crystal; space group; system; theory; atomic volume [Å³/atom]
V₀.₂₅Pd₀.₇₅F₃; #15; random alloy; r2SCAN+U; 12.9